Q: What does r2SCAN give for the calcium indium selenide CaIn2Se4 in P-42m?
A: The lowest zone-center optical phonon frequency (negative if imaginary) is 52.87 cm^-1.

Q: What does PBEsol give for Fe12NiPd3 intermetallic in Pm-3m?
A: The lowest zone-center optical phonon frequency (negative if imaginary) is 59.41 cm^-1.